Simulation summary

| formula | space group | case | method | remark | result | expt. |
|---|---|---|---|---|---|---|
| X2-Y₂SiO₅ | - | - | a photodiode's simulation (drift-diffusion, with HSE06's gap and AMSET on r2SCAN's bands) | for evenly absorbed light, since the calculation absorbs none | photodiode bandwidth 1.08 GHz; saturation current density 506.3 A/cm² | - |
| Zr₆ZnPb₂ | P-62m, hexagonal | - | r2SCAN meta-GGA | - | logarithmic mean energy of the phonons that couple 12.8 meV; London penetration depth without defects in r2SCAN 87 nm; coherence length without defects in r2SCAN 266 nm; spread of the superconducting gap over the Fermi surface in r2SCAN 47 %; product of λ and the phonons' mean square energy in r2SCAN 120 meV² | - |
| Sr₂ZrSe₄ | Pbam, orthorhombic | - | r2SCAN+rVV10 | - | formation energy -2.0 eV/atom | - |
| Ba₂IrO₅ | Pnma, orthorhombic | - | r2SCAN meta-GGA | - | shear modulus 48 GPa; Young's modulus 123 GPa | - |
| Hf2ZrN2 | R-3m | - | the Boltzmann equation for a metal (r2SCAN, scaled by Ziman's formula, with PBEsol's spin-orbit correction) | - | phonon-limited resistivity at 77 K by Ziman's formula in r2SCAN, with any correction for spin-orbit coupling 4.00 μΩ cm | - |
| Ac₂Hg₅ | Cmcm, orthorhombic | - | r2SCAN meta-GGA | - | ratio of the second-greatest to the greatest of the three principal plasma energies 1; share of sunlight that a flat surface absorbs 34 %; transmittance of daylight through a film 10 nm thick 26 %; plasmonic quality −ε1/ε2 at 633 nm 0.59; reflectance at 633 nm 65 %; contrast of the reflectance between polarisations at 633 nm 11 points | - |
| 14H-SiC | - | - | a fit to the RPA's screening (on r2SCAN's bands) | - | inverse range of the screening 1.42 Å⁻¹ | - |
| BaZnCl₄ | Pnna, orthorhombic | - | phonons at Γ and the response to a field (r2SCAN+rVV10) | - | static permittivity, as AMSET was given it 6.6; polar phonon's effective energy 21 meV | - |
| SrSb₄O₁₁ | P6₃22, hexagonal | - | r2SCAN meta-GGA | - | shear modulus 66 GPa; Young's modulus 175 GPa | - |
| Ta₄W | I4/m, tetragonal | (310) surface | r2SCAN+rVV10 | - | surface energy 3.1 J/m2 | - |
| GdMgScO₄ | Pnma, orthorhombic | - | r2SCAN meta-GGA | the magnetic order is undecided | net magnetic moment 0.0 μB/atom | - |
| Hg₂In₂S | R-3m, rhombohedral | - | r2SCAN meta-GGA | - | lowest frequency by r2SCAN among the optical phonons at the zone's centre and the waves that double the cell 25 cm⁻¹ | - |
| Sr₃PuO₆ | R-3, rhombohedral | - | r2SCAN with the gap of HSE06, with independent particles | - | film's extinction coefficient k at 248 nm 0.35; film's refractive index n at 248 nm 2.18 | - |
| Zr₃GaC₂ | P6₃/mmc, hexagonal | - | r2SCAN meta-GGA | - | volume 16 Å³/atom | - |
| cubic pyrochlore Bi₂Ti₂O₇ | - | - | HSE06 hybrid DFT | - | theoretical band gap 3.9 eV | band gap 3.0 eV |
| Hg₂ZnTe₃ | Cc, monoclinic | - | r2SCAN+rVV10 | - | lattice thermal conductivity in its best direction at 300 K by the Boltzmann equation in r2SCAN 0.64 W/(m K) | - |
| kesterite Ag2ZnGeS4 | I-4 | - | HSE06 hybrid DFT | - | formation energy -0.5 eV/atom | Ag2ZnGeS4 (phase not stated): formation enthalpy -448.9 kJ/mol (298.15 K, from equilibrium with GeS, Ge and ZnS, extrapolated from about 500 K, EMF of galvanic cells) |
| Fe₅Ge₂B | I4/mcm, tetragonal | (211) surface | r2SCAN meta-GGA | - | surface energy 1.3 J/m2 | - |
| Zr₃Ru | I-42m, tetragonal | (101) surface | r2SCAN meta-GGA | - | surface energy 1.8 J/m2 | - |
| CaGeTe₂ | R-3m, rhombohedral | - | optB86b-vdW | - | net magnetic moment 0.0 μB/atom | - |
| Er6C3Te2 | C2/m | - | r2SCAN meta-GGA | - | formation energy -0.9 eV/atom | - |
| K₄CoMo₃O₁₂ | P-1, triclinic | - | r2SCAN+U | - | largest atomic moment 2.54 μB; magnetisation 0.00 T; lead of parallel spins over the best other order -1 meV per magnetic atom | - |
| Sc₂Co₃Si₅ | Ibam, orthorhombic | (011) surface | r2SCAN meta-GGA | - | surface energy 1.7 J/m2 | - |
| B20 CoSi | - | (100) surface, non-spin-polarized | r2SCAN+rVV10 | - | surface energy 2.4 J/m2 | - |